DFT results

DFT-r2SCAN gives the (10-12) surface of Mg2IrSn (P6_3/mmc) a γ_surf of 1.2 J/m². DFT-r2SCAN predicts that La4NdRu4As2P2O6 (I4/mmm) has an energy relative to competing phases of 53 meV per atom and a DOS at the Fermi level of 0.23 per eV per atom. r2SCAN+rVV10 gives ZnTe2 (Pa-3) a mass density of 6.66 g/cc, an energy relative to competing phases of 128 meV per atom and an E_coh per atom of 2.46 eV atom⁻¹. r2SCAN0 gives GeSiO4 (I-4) a V/N of 15 Å^3/atom. r2SCAN, for the best-conducting or the mean polarisation gives CaLa2PdAu5In3 (I-4m2) (remark: above a zero of ε1 at 2.94 eV that is too damped to count) a lowest plasmon energy (best-conducting or mean polarization) of 11.77 eV. DFT-r2SCAN gives the (100) surface of HgAl2SiSb4 (I-42m) a γ_surf of 0.6 J/m². DFT-r2SCAN gives NiSc5N4 (P6_3/mmc) a formation energy per atom of -1.7 eV atom⁻¹. DFT-r2SCAN gives the (20-3) surface of Zr6Ti2Re (C2/m) an E_vac − EF of 3.1 eV. revTPSS gives PtGa4 (Im-3m) a magnetization M of 0.0 μB/atom. DFT-r2SCAN predicts that the (100) surface of Li2MgGa (P4/nmm) has a γ_surf of 0.8 J/m². DFT-r2SCAN predicts that ZnMnSnN3 (C222) has a largest local moment of 2.89 μB, a spontaneous magnetization of 0.00 T and an energy change from FM to the most stable non-FM ordering of -7 meV per magnetic atom. r2SCAN, with independent particles gives ScTaN2 (P6_3/mmc) an Im(ñ) of the film at 248 nm of 1.16 and a Re(ñ) of the film at 248 nm of 2.84. r2SCAN+U gives Ca2Fe3Sb(PO4)6 (R3) a MFP above which phonons contribute half of κL at room temperature from the Boltzmann transport equation with r²SCAN+U of 2.0 nm and a four-phonon contribution to the total scattering rate of heat-carrying phonons at room temperature (BTE, r2SCAN+U) of 32.8 %. DFT-r2SCAN gives Zr5Ti3Tc (R3) (spin-orbit: if heavy) a logarithmic moment ω_log of the Eliashberg spectral function at the r2SCAN level, after any spin-orbit correction of 10.7 meV, a clean-limit λL (r2SCAN, SOC-corrected where applicable) of 120 nm, an intrinsic coherence length ξ0 of 15 nm, a relative spread of the superconducting gap over the Fermi surface (r2SCAN, with any SOC correction) of 14 % and a λep⟨(ħω)²⟩ in r²SCAN, including any correction for spin–orbit coupling of 218 meV². DFT-r2SCAN gives CaCu4P2 (R-3m) a magnetization M of 0.0 μB/atom. AMSET without the carriers' screening of phonons (r2SCAN's bands fitted to HSE06's, with spin-orbit coupling) predicts that Y3AlTe4Se2 (Cmc2_1) (temperature: 900, bands: hse06, carriers: holes, doping: 19) has a μp at 900 K from AMSET of 14 cm²/Vs, a second-best-axis μp at 900 K computed with AMSET of 7 cm²/Vs, a relative contribution of polar optical phonons to hole scattering in the pure crystal at 900 K of 91 %, a polar optical phonon scattering rate of holes in the pure crystal at 900 K of 232.7 per ps, a μh (p = 10¹⁹ cm⁻³, 900 K, AMSET) of 13 cm²/Vs and an electrical conductivity σ computed with AMSET for 10¹⁹ cm⁻³ hole doping at 900 K of 20 S/cm.